Calculated properties

Formula; Space group; Functional; ΔHf [eV/atom]; lab value
Cu3Sn; P63/mmc; DFT-r2SCAN; 0.0; Cu3Sn (phase not stated): formation enthalpy -8 kcal/mol (298 K)
La2ZnO4; Pnma; DFT-r2SCAN; -3.1; -
scandium(III) selenide; Fddd; DFT-r2SCAN; -2.0; -
molybdenum mononitride; P6_3/mmc; DFT-r2SCAN; -0.5; MoN (phase not stated): formation enthalpy -70 kJ/mol
CuZn2GaS4; I-42m; DFT-r2SCAN; -0.8; -
Ta4Mo3Fe; Pmmm; DFT-r2SCAN; -0.1; -
Ti2GaGe3; Amm2; DFT-r2SCAN; -0.5; -
AlTa3N4; Pm-3m; DFT-r2SCAN; -0.9; -